Calculated properties

the gas-phase ion-pair formation e⁻ + LiH → Li⁺ + H⁻ + e⁻
functional: B2GP-PLYP-D3(BJ)//ωB97X-D3(BJ)
remark: not checked against measurements
thermochemical threshold at 0 K: 7.21 eV